Calculated properties

harmonic transition-state theory on RPBE//rev-vdW-DF2 predicts that the reaction Ru(dmpd)* + H* → Ru* + Hdmpd* on Ru(10-15) (Hdmpd: 2,4-dimethyl-1,3-pentadiene, dmpd: 2,4-dimethylpentadienyl) (remark: the saddle is only one stage's, and another may be higher; DFT didn't follow the whole path) has a log10 of the forward rate coefficient in s⁻¹ per surface site at 200 °C, for unit coverages of the reactants of -2.5, a log10 of the forward rate coefficient in s⁻¹ per surface site at 300 °C, for unit coverages of the reactants of 0.1, a log10 of the forward rate coefficient in s⁻¹ per surface site at 400 °C, for unit coverages of the reactants of 2.0 and a log10 of the reverse reaction rate per site in s⁻¹ at unit coverages and 300 °C of 2.6. harmonic transition-state theory on optB88-vdW//rev-vdW-DF2 predicts that *CH3CH + *O → *CH2CH + *OH on Mo(110) (remark: the same calculation in rev-vdW-DF2 missed its lab check on barriers) has a log10 of the forward rate coefficient in s⁻¹ per surface site at 200 °C, for unit coverages of the reactants of -0.7, a log10 of the forward rate coefficient in s⁻¹ per surface site at 300 °C, for unit coverages of the reactants of 1.6, a log10 of the forward rate coefficient in s⁻¹ per surface site at 400 °C, for unit coverages of the reactants of 3.3 and a log10 of the reverse reaction rate per site in s⁻¹ at unit coverages and 300 °C of 5.8. harmonic transition-state theory on r²SCAN+rVV10//rev-vdW-DF2 gives the reaction (Cp)* → CHCHCHCHCH* on Rh(111) precovered with 3.0 I per nm² (1.01 nm² cell) (remark: the same calculation in rev-vdW-DF2 missed its lab check on clean surfaces' barriers; the slab's lower magnetic state isn't used) a log10(k1/s⁻¹), forward step, T = 200 °C of 0.1, a log10(k1/s⁻¹), forward step, T = 300 °C of 2.4, a log10(k1/s⁻¹), forward step, T = 400 °C of 4.0 and a 300 °C reverse rate constant, log10(k/s⁻¹) of 5.8. harmonic transition-state theory on RPBE//rev-vdW-DF2 predicts that the reaction Ir(EtCp)(chd)* + O* → Ir(cyclo[C(CHCH3)CHCHCHCH])(chd)* + OH* on Ir(211) (chd: 1,3-cyclohexadiene) has a log10 of the forward rate coefficient in s⁻¹ per surface site at 200 °C, for unit coverages of the reactants of -7.2, a log10 of the forward rate coefficient in s⁻¹ per surface site at 300 °C, for unit coverages of the reactants of -3.6, a log10 of the forward rate coefficient in s⁻¹ per surface site at 400 °C, for unit coverages of the reactants of -1.2 and a log10 of the reverse reaction rate per site in s⁻¹ at unit coverages and 300 °C of -11.0.